Computed values

According to r²SCAN+rVV10, the reaction InCp → C5H4In* + H* (by C-H scission; InCp = (cyclopentadienyl)indium) at a full inhibitor layer of aniline (bound by aniline → C6H6N* + ½ H2; 2.6 per nm²) on clean molybdenum (110) surface (lateral cell area: 1.54 nm²) (remark: an unconfirmed saddle; the inhibitors move aside, over an unknown barrier) has a Bader charge of the reacting Mo atom at the transition state of 0.45 e, a Bader charge of the reacting C atom at the transition state of -0.33 e and a Bader charge of the reacting H atom at the transition state of -0.11 e.